According to DFT (r2SCAN), Y5AgAl2 in I4/mcm has an Al–Al nearest-neighbor distance of 2.63 Å, a NN Y–Al separation of 3.05 Å and a NN Y–Ag separation of 3.23 Å. At the DFT (r2SCAN) level, CuAg12Au5 in C2/m, #12 shows a NN Cu–Au separation of 2.77 Å, an Ag–Ag nearest-neighbor distance of 2.83 Å and an Au–Au nearest-neighbor distance of 2.88 Å. According to r2SCAN+rVV10, C14H28MnN2O12S2 in P-1, #2 has a NN H–O separation of 0.98 Å, a NN N–H separation of 1.03 Å, a NN H–C separation of 1.08 Å, a C–C nearest-neighbor distance of 1.39 Å, a NN O–S separation of 1.47 Å and a NN Mn–O separation of 2.14 Å. According to DFT (r2SCAN), Rb3Tb2DyO6 in C2/m has a NN Dy–O separation of 2.31 Å, a NN Tb–O separation of 2.33 Å and a NN Rb–O separation of 2.91 Å.